crystal  symmetry  system  theory  result
Ag₃Cd  Pm3̄m, cubic  with the lattice vectors of Ag₃In  PBEsol+SOC  lowest optical phonon frequency at Γ (imaginary shown as negative) 101.5 cm^-1
TiCoSb  P4/nmm, tetragonal  -  SevenNet-l3i5 (machine-learned potential)  lowest optical phonon frequency at Γ (imaginary shown as negative) 68.26 cm^-1
SbInF6  R-3  -  PET-OMat-S (machine-learned potential)  lowest optical phonon frequency at Γ (imaginary shown as negative) 68.47 cm^-1
ordered In₀.₇₅Ga₀.₂₅As  P4̄m2, tetragonal  -  hybrid DFT (HSE06)  lowest optical phonon frequency at Γ (imaginary shown as negative) 50.91 cm^-1
Ra₂AuInO₄  P4/mmm, tetragonal  +1.5% (110) biaxial strain  DFT (PBEsol)  lowest optical phonon frequency at Γ (imaginary shown as negative) 50.48 cm^-1
AlRhH6  R-3m  -  DFT (PBEsol)  lowest optical phonon frequency at Γ (imaginary shown as negative) -1058 cm^-1
Ca₂LaTaO₆  C2/m, monoclinic  [100]–[010] shear strain: +1.12%  DFT (r2SCAN)  lowest optical phonon frequency at Γ (imaginary shown as negative) -37.05 cm^-1; mean electronic dielectric constant ε_∞ 4.116; isotropically averaged refractive index n(λ → ∞) 2.029
TiCoCuSn  F-43m  -  optB88-vdW  lowest optical phonon frequency at Γ (imaginary shown as negative) 135.1 cm^-1
ScInN2  R3m  -1.5% biaxial strain in the (0001) plane  DFT (r2SCAN)  lowest optical phonon frequency at Γ (imaginary shown as negative) 101.9 cm^-1; direction-averaged lattice contribution to the thermal conductivity at room temperature 67.67 W/m-K; in-plane (⊥ c) lattice thermal conductivity at room temperature 80.54 W/m-K; κ_L along the c axis at room temperature 41.94 W/m-K; average lattice thermal conductivity of the isotopically pure crystal at room temperature 68.03 W/m-K
LaPdAg₂  R3m, rhombohedral  -  DFT (PBEsol)  lowest optical phonon frequency at Γ (imaginary shown as negative) 53.88 cm^-1
Na₂Ga₂OSe₃  C2, monoclinic  -  HISS  lowest optical phonon frequency at Γ (imaginary shown as negative) 65.86 cm^-1
orthorhombic PdSi  -  -3% (001) biaxial strain  DFT (r2SCAN)  lowest optical phonon frequency at Γ (imaginary shown as negative) 100.3 cm^-1
NaIn₃  I4/mmm, tetragonal  -  DFT (PBEsol)  lowest optical phonon frequency at Γ (imaginary shown as negative) 69.13 cm^-1
YCd₂  P6/mmm, hexagonal  -  DFT (r2SCAN)  lowest optical phonon frequency at Γ (imaginary shown as negative) 70.12 cm^-1
ZrSSe  P21/m  -  rVV10  lowest optical phonon frequency at Γ (imaginary shown as negative) 63.40 cm^-1
ordered In₀.₅Al₀.₅P₀.₇₅Sb₀.₂₅  R3m, rhombohedral  +2% (112̄0) biaxial strain  DFT (LDA)  lowest optical phonon frequency at Γ (imaginary shown as negative) 44.40 cm^-1